{"compound": "(110) face of bare tungsten", "system": "ordered monolayer of the phosphonic acid C12H11O3P (R-PO(OH)2 → RPO3H* + ½ H2, R = biphenyl-4-yl), packing density 4.04 molecules/nm², 2 per supercell", "method": "rev-vdW-DF2", "remark": "this kind of calculation missed its lab check", "monolayer thickness (from the uncoated surface's top atom to the molecules', not counting H) [Å]": 11.4}
{"compound": "bare Ru(0001)", "system": "reaction Ru(dmbd)(CO)3 → Ru(dmbd)(CO)2* + CO* (Ru(dmbd)(CO)3 = tricarbonyl(2,3-dimethylbutadiene)ruthenium) at a full inhibitor layer of trimethoxy(propyl)silane (bound by Si(nPr)(OMe)3 → SiC6H15O3* + ½ H2; 1.9 per nm²), less one molecule per cell,, 1.57 nm² cell", "method": "r2SCAN+rVV10", "remark": "not checked against measurements; from a constrained structure, not a true saddle", "transition-state energy (relative to the separated reactants) [eV]": -3.85}
{"compound": "OH-terminated amorphous SiO₂ (4.1 OH nm⁻²)", "system": "reaction O-H* + WF6 → O-WF5* + HF at a full inhibitor layer of (dimethylamino)trimethylsilane (bound by SiMe3(NMe2) + H* → SiC3H9* + C2H7N; 2.8 per nm²), less one molecule per cell,, surface cell area 1.45 nm², p = 10 Pa", "method": "transition-state theory on r2SCAN+rVV10", "remark": "not checked against measurements; one patch of a glass that a learned potential made; the slab has a lower form; with estimated vibrations", "Arrhenius activation energy of the reaction from the adsorbed state (400 °C) [eV]": 0.87, "log10 of the prefactor of the reaction from the adsorbed state in s⁻¹ (400 °C)": 11.5, "log10 of the rate constant of the reaction from the adsorbed state in s⁻¹ (400 °C)": 5.0, "log10 of the reverse rate constant in s⁻¹ (400 °C)": 9.1, "log10 of the reaction probability per collision (400 °C)": -8.5}
{"compound": "clean amorphous InGaZnO₄", "system": "surface Ga atom (bonded to 5 O; 4.1 Å below the adsorbate-free surface's top heavy atom) beside reacted GaMe3 (split into C2H6Ga (on O) and CH3 (on Ga)), surface coverage 0.86 nm⁻²", "method": "HSE06 ΔSCF on r2SCAN+rVV10 geometries", "remark": "its lab check passed, but had no case like this; one small patch, and a learned potential made the glass; its calibration, in a metal, may not carry over; other products may be lower", "core-level Ga 2p3/2 binding energy (from the vacuum level of the adsorbate-free surface, calibrated to one measured line) [eV]": 1123.41}
{"compound": "gaseous GaMeF2", "system": "name: difluoro(methyl)gallium", "method": "B2GP-PLYP-D3(BJ)//ωB97X-D3(BJ)", "remark": "not checked against measurements", "adiabatic ionization energy [eV]": 11.06, "adiabatic electron affinity [eV]": 0.80, "anion vertical detachment energy [eV]": 1.93}
{"compound": "Si₂H₆ adsorbed on Cl-terminated Ge(100)-(2×1) with one Cl per dimer atom", "system": "coverage 0.78 × 10¹⁴ cm⁻², molecular state", "method": "ωB97M-V//r2SCAN+rVV10", "remark": "not checked against measurements; at best metastable, as a reacted form is lower in r2SCAN+rVV10", "adsorption energy (negative if bound) [eV]": -0.27}
{"compound": "w-AlN:Sc with Sc at 41.7% of cation sites", "system": "+2% biaxially strained (0001) film, disorder represented by a single Al₂₈Sc₂₀N₄₈ SQS, concerted polarization flip through the flat-layered hexagonal structure", "method": "r2SCAN", "remark": "the same calculation in r2SCAN+rVV10 missed its lab check; real films switch at far lower fields", "intrinsic coercive field from the path's steepest slope (forward) [MV/cm]": 10.5, "intrinsic coercive field from the path's steepest slope (backward) [MV/cm]": 10.8}
{"compound": "clean (110) surface of molybdenum", "system": "C atom (bonded to 3 H and C) of intact adsorbed RuCpEt(CO)2, surface coverage 0.89 nm⁻²", "method": "PBEsol ΔSCF on r2SCAN+rVV10 geometries", "remark": "not checked against measurements", "core-level C 1s binding-energy shift (relative to C bonded to 3 H and C in gaseous RuCpEt(CO)2, after adding the adsorbate-free surface's work function) [eV]": -0.83}
{"compound": "the gas-phase reaction TiI(NMe2)3 → Ti(NMe2)3 + I", "method": "a collision-limit estimate on ωB97M(2)//PBE0-D3(BJ)", "remark": "not checked against measurements", "log10 of an upper bound on the high-pressure rate constant in s⁻¹ (200 °C)": -22.3, "log10 of an upper bound on the high-pressure rate constant in s⁻¹ (300 °C)": -15.5, "log10 of an upper bound on the high-pressure rate constant in s⁻¹ (400 °C)": -10.6}
{"compound": "otherwise clean Si(001)-2×1", "system": "reaction BH2* → BH* + H* (decomposition of an adsorbed fragment; the group's H moves to a surface Si atom that is three or more bonds from its site, and its B atom bonds to a surface Si atom that is two bonds from its site) at the two atoms of one dimer (Si-BH2 and Si-H), 2.36 nm² cell", "method": "RPBE//r2SCAN+rVV10", "remark": "not checked against measurements; a bare dimer is flat rather than buckled in some state; the surface rearranged as it relaxed", "reaction energy [eV]": -0.26, "reaction energy (to the product, at the best site found) [eV]": -0.64}
{"compound": "Ag", "space_group": "Fm-3m", "system": "F on Ag's site", "method": "r2SCAN", "remark": "not checked against measurements", "formation energy relative to that of F's most stable site [eV]": 0.00}
{"compound": "gas-phase reaction GeCl2(OH2) → GeCl2 + H2O", "method": "ωB97M(2)//PBE0-D3(BJ)", "remark": "not checked against measurements", "bond dissociation enthalpy at 298 K [kJ/mol]": 51.8}
{"compound": "gas-phase reaction AlH2(iPr-amd) → AlH2(CH3) + CH3CH(CH3)NC(CH3)NCHCH3", "system": "iPr-amd: N,N'-diisopropylacetamidinate", "method": "PBE0-D3(BJ)", "remark": "a bond opens before this saddle, over an unknown barrier", "magnitude of the transition state's imaginary frequency [cm-1]": 441, "C-C distance in the transition state (breaking bond) [Å]": 2.134, "Al-N distance in the transition state (breaking bond) [Å]": 3.137, "Al-C distance in the transition state (forming bond) [Å]": 2.111}
{"compound": "vacant O site in amorphous In–Ga–Zn oxide (In:Ga:Zn = 3:2:1)", "system": "4-site average, local environment of the O site: 2 In, 1 Ga, 1 Zn", "method": "HSE06", "remark": "a learned potential made the glass; not checked against measurements; the RPA puts such levels lower in energy; some of its traps are shallow in r2SCAN, and may ionise in a larger cell", "transition level below conduction band (+2/0, after any downhill hop at each charge) [eV]": -0.67, "transition level below conduction band (+2/0, with both charges kept at one site) [eV]": -0.27}
{"compound": "gas-phase dissociative ionization e⁻ + LaH(vinyl)2 → LaH(vinyl) + C2H3⁺ + 2 e⁻", "method": "CCSD(T)//ωB97X-D3(BJ)", "remark": "not checked against measurements", "thermochemical threshold energy at 0 K [eV]": 11.99}
{"compound": "O₂ on O/Rh(111) at an O precoverage of 11.9 atoms/nm²", "system": "in-plane cell area 1.01 nm²", "method": "rev-vdW-DF2", "remark": "this method missed its lab check on clean surfaces", "adsorption energy (negative if bound) [eV]": -0.33}
{"compound": "tantalum monophosphide (TaP)", "space_group": "I4₁md", "system": "free-standing 0.43 nm thick (112) film, asymmetric slab of 4 atomic layers, Ta-terminated top surface", "method": "RPBE on rescaled r2SCAN geometries", "remark": "this method missed its lab check on elements' work functions", "work function (mean of the top and bottom faces) [eV]": 4.36}
{"compound": "hydroxylated monoclinic ZrO2(-111), with 4.5 bridging OH per nm²", "system": "reaction O-H* + Hf(OtBu)4 → O-Hf(OtBu)3* + tBuOH (Hf(OtBu)4 = tetrakis(tert-butoxo)hafnium), 1.33 nm² cell", "method": "HSE06-D3(BJ)//r2SCAN+rVV10", "remark": "r2SCAN+rVV10 missed its lab check on barriers; includes a rearrangement of the surface", "activation barrier (from the adsorbed state) [eV]": 0.52}
{"compound": "two-atom system of uncharged Br and Kr in free space", "system": "state: lowest found, energy reference: free atoms", "method": "scalar-relativistic Hartree-Fock", "remark": "not checked against measurements", "interaction energy (0.3 Å apart) [eV]": 8104.8, "interaction energy (0.35 Å apart) [eV]": 5485.5, "interaction energy (0.4 Å apart) [eV]": 3817.1, "interaction energy (0.45 Å apart) [eV]": 2727.6, "interaction energy (0.5 Å apart) [eV]": 2021.1, "interaction energy (0.6 Å apart) [eV]": 1127.8}
{"compound": "OH⁻-induced Si–Si cleavage of Si(OH)₃-SiH₂OH in water (cluster model for Si)", "system": "3 extra explicit H2O, [etchant] = 1 M, associative pathway", "method": "B3LYP-D4/C-PCM", "remark": "this method missed its lab check", "Gibbs energy rise at 25 °C (between the two points that set ωB97M-V's barrier) [kJ/mol]": 58.1}
{"compound": "intermetallic La₂Ir₇", "space_group": "R3̄m", "system": "r2SCAN-relaxed structure", "method": "r2SCAN + spin-orbit coupling", "ballistic conductance per area (across the (0001) plane) [×10¹⁵ S/m²]": 0.281, "ballistic conductance per area (across the (10-10) plane) [×10¹⁵ S/m²]": 0.383, "ballistic conductance per area (across the (11-20) plane) [×10¹⁵ S/m²]": 0.386, "ballistic conductance per area (across the (10-11) plane) [×10¹⁵ S/m²]": 0.382}
{"compound": "unsaturated bond on three-coordinate Si (nearest neighbors Ge, O and Si) near the boundary between SiO₂ and the (001) face of Si₀.₅Ge₀.₅ strained to the lattice parameter of Si", "system": "0.7 Å into the Si0.5Ge0.5 from interface 2, total charge 0, reaction: Si-H → bare Si + H in a nearby bond", "method": "HISS", "remark": "one path at one site in one model; the same calculation in HSE06 missed its lab check", "forward barrier [eV]": 3.25, "reverse barrier [eV]": 0.84, "reaction energy (final less initial state) [eV]": 2.40}
{"compound": "tetragonal (P42/nmc) ZrO2 with Lu on 12.5% of the cation sites and compensating vacancies on 3.12% of the O sites", "system": "stress-free, one quasi-random Zr28Lu4O62 cell", "method": "HSE06", "remark": "the same calculation in r2SCAN+rVV10 missed its lab check", "mean static permittivity (at fixed strain)": 33.9, "lowest principal static permittivity (at fixed strain)": 24.5, "middle principal static permittivity (at fixed strain)": 38.1, "highest principal static permittivity (at fixed strain)": 39.0}
{"compound": "reaction between H₂O₂ and Zn(OH)(OIn(OH)₂(H₂O))(H₂O)₂ in water yielding In(OH)₂(OOH)(H₂O) and Zn(OH)₂(H₂O)₂", "system": "1 M in pure H2O, no dissociation, no explicit solvent waters", "method": "ωB97M-V/C-PCM//B3LYP-D4", "remark": "checked against only a few measurements", "Gibbs energy of reaction at 25 °C [kJ/mol]": 92.7}
{"compound": "gaseous TaCl3(acac)", "system": "name: (acetylacetonato)trichlorotantalum", "method": "ωB97M-V//ωB97X-D3(BJ)", "remark": "not checked against measurements", "adiabatic ionization energy [eV]": 6.14}
{"compound": "amorphous Si3N4 with 4.3 NH2 and 4.3 NH per nm²", "system": "reaction Ru(tmm)(CO)3 → Ru(tmm)(CO)2* + CO (Ru(tmm)(CO)3 = tricarbonyl(trimethylenemethane)ruthenium) at a full inhibitor layer of HCOOH (bound by HCOOH + NH2* → CHO2* + NH3; 4.3 per nm²), 1.16 nm² cell", "method": "ωB97M-V//r2SCAN+rVV10", "remark": "not checked against measurements; an unconfirmed saddle; its edge-sharing tetrahedra may be unusually reactive; one patch of a glass that a learned potential made; the slab has a lower form", "transition-state energy (relative to the separated reactants) [eV]": 0.98, "activation barrier (from the adsorbed state) [eV]": 1.65, "shift of the transition-state energy by the inhibitor (inhibited less uninhibited surface, each at its best site) [eV]": 0.13}
{"compound": "gaseous Al(vinyl)", "system": "name: vinylaluminium", "method": "ωB97X-D3(BJ)", "Hirshfeld charge on the Al atom [e]": 0.23, "Hirshfeld charge on the vinyl ligand [e]": -0.23}
{"compound": "COS adsorbed on bare CoSi2(111), ending in a Si-Co-Si trilayer", "system": "coverage 0.91 per nm², intact", "method": "r2SCAN+rVV10", "remark": "at best metastable, as a reacted form is lower in r2SCAN+rVV10", "net Bader charge on the adsorbate [e]": -1.34, "work function change on adsorption [eV]": -0.10}
{"compound": "gaseous WSF3", "system": "name: trifluorosulfidotungsten", "method": "ωB97M-V//ωB97X-D3(BJ)", "W 5d share of the orbital emptied by vertical ionization [%]": 57, "S 3p share of the orbital emptied by vertical ionization [%]": 17, "F 2p share of the orbital emptied by vertical ionization [%]": 13, "W 6s share of the orbital emptied by vertical ionization [%]": 10, "root-mean-square radius of the orbital emptied by vertical ionization [Å]": 1.6}
{"compound": "gas-phase dissociative ionization e⁻ + RhCp(CO)(NCMe) → RhCp(CO) + MeCN⁺ + 2 e⁻", "system": "NCMe: acetonitrile", "method": "PBE0-D3(BJ)//ωB97X-D3(BJ)", "remark": "not checked against measurements; a ground state's spin is unsure", "thermochemical threshold energy at 0 K [eV]": 13.19}
{"compound": "niobium(III) nitride (NbN)", "space_group": "P6̄m2", "system": "dissolved Al, element-rich limits at μi = μi(pure element) or where a vacancy formation energy reaches zero, other compounds neglected", "method": "optB86b-vdW on r2SCAN geometries", "remark": "the same calculation in r2SCAN missed its lab check; this route is in doubt", "equilibrium activation energy of diffusion by N vacancies, from its most stable site (Nb-rich) [eV]": 8.18, "equilibrium activation energy of diffusion by N vacancies, from its most stable site (N-rich) [eV]": 16.19}
{"compound": "hydroxylated m-HfO₂(1̄11) surface (OH coverage: 2.3 nm⁻² terminal, 2.3 nm⁻² bridging)", "system": "band of the rock of CH3 bonded to C (mixed with the C-C stretch of CH3 bonded to C; the lower in wavenumber of 2 such; one mode per cell) at the reacting site after the step OH* + EtSH → SEt* + H2O, in-plane cell area of 1.3 nm²", "method": "rev-vdW-DF2", "remark": "such values missed their lab check in r2SCAN+rVV10; the product may have lower forms", "harmonic wavenumber [cm-1]": 958}